First-principles data

We ran HSE06 on VTi3O8 (No. 21) and found that its highest spin magnetic moment among all atomic sites is 0.949 Bohr magnetons.
When the (1 0 0) facet of CuBa2Ge2O7 (No. 113) (4.2-Å-thick slab) is calculated with SOGGA, the ionization potential is 4.48 eV.
We ran PBEsol on the (11-20) surface of CsRb3Au4 (R-3m) (11.5 Å film) and found that its specific surface energy is 0.17 J/m².
When gallium incorporated on the lead sublattice in PbCaSr (No. 62) (1/8 substitution) is calculated with r2SCAN+rVV10 (remark: doubtful: it includes the strain energy of another functional's geometry), the substitution energy E_sub is 1.40 eV.
When P substituting for Se in Co3Se4 (I41/amd) (1 in 16) is calculated with SCAN+rVV10, the density of states within about 0.4 eV of the Fermi energy is 0.718 states/eV per atom.
We ran r2SCAN on Al5AgCo4 (No. 123) and found that its density of states within about 0.4 eV of the Fermi energy is 0.429 states/eV per atom.
We ran r2SCAN on Fe5Co3 (P4/mmm) and found that its density of states within about 0.4 eV of the Fermi energy is 0.330 states/eV per atom, its spin polarisation in the vicinity of the Fermi level is -18.32 % and its highest spin magnetic moment among all atomic sites is 2.970 Bohr magnetons.
We ran HISS on the (1 0 0) facet of Ni2PdCo (No. 119) (3.6-Å-thick slab) (remark: doubtful: it includes the strain energy of another functional's geometry) and found that its specific surface energy is 1.42 J/m².
When the (110) surface of MgZrPd2 (Fm-3m) (6.9 Å film) is calculated with r2SCAN, the computed band gap Eg is 0.00 eV.
We ran HSE06 on Ag2V3 (No. 69) and found that its computed band gap Eg is 0.00 eV.
We ran r2SCAN-L on Ti2Hf2N (No. 65) (remark: doubtful: it includes the strain energy of another functional's geometry) and found that its ΔH_mix relative to Ti4N (Cmmm) and Hf4N (Cmmm) is 6.136 meV atom⁻¹.
When the (1 0 0) facet of MnTiO4 (No. 119) (5.6-Å-thick slab) is calculated with PBEsol+DMFT, the maximum dynamically screened moment of a d shell in the paramagnetic state is 2.899 Bohr magnetons and the largest instantaneous d-shell magnetic moment is 3.111 Bohr magnetons.
When the (10-11) surface of AlB2-type VB2 (P6/mmm) (15.6 Å film) is calculated with HSE06, the work function is 4.56 eV. As measured, VB2 (P6/mmm) has a work function of 3.95 eV (thermionic constant term, thermionic emission).
When magnesium incorporated on the indium sublattice in AlGa2In2As5 (No. 119) (1/6 substitution) is calculated with r2SCAN, the unit cell dimension a is 4.099 Å, the unit-cell edge length c is 29.55 Å, the avg. dopant–NN distance (4 neighbors) is 2.579 Å and the relative change in volume per atom is -0.527 %.
When a sheet of Sn4GeS5Se5 (Cm) (1 layer) is calculated with HSE06+D3 (remark: doubtful), the CBM depth below vacuum is 5.30 eV.
When Au substituting for Nb in Nb2GaC MAX phase (P63/mmc) (25% Au) is calculated with HSE12s, the density of states within about 0.4 eV of the Fermi energy is 0.359 states/eV per atom.